First-principles data

| Formula | Space group | System | Functional | Remark | Defect formation enthalpy ΔHf [eV] |
|---|---|---|---|---|---|
| AlGa2Rh4Y | No. 166 | neutral rhodium-on-gallium antisite defect, 32-atom cell, from the pure elements | SOGGA | doubtful: it includes the strain energy of another functional's geometry | 1.88 |
| ZnHgCd2S4 | No. 1 | neutral sulfur-site vacancy (next to 3 Cd and 1 Zn), 32-atom cell, from the pure elements | SevenNet-l3i5 (machine-learned potential) | - | 2.39 |
| HfSe | No. 194 | neutral hafnium-site vacancy, 36-atom cell, Se-rich | DFT-PBEsol | - | -1.25 |
| GaY3Si3 | No. 44 | neutral gallium-on-silicon antisite defect (3-fold site), 35-atom cell, from the pure elements | DFT (LDA) | doubtful: it includes the strain energy of another functional's geometry | -0.14 |
| Mg3Si2 | P4/mbm | neutral Kr interstitial, 40-atom cell, Si-rich | SCAN+rVV10 | doubtful: it includes the strain energy of another functional's geometry | 4.30 |
| Ga5In3P7As | No. 8 | neutral indium-site vacancy (site 2 of 3), 32-atom cell, from the pure elements | DFT-r2SCAN | - | 4.26 |
| PdZrBa2O6 | No. 225 | neutral oxygen-site vacancy, 40-atom cell, from the pure elements | DFT (LDA) | doubtful: it includes the strain energy of another functional's geometry | 3.05 |
| Au4GeP10 | R3m | neutral Au vacancy (4-fold site), 30-atom cell, from the pure elements | DFT-PBEsol | - | 1.09 |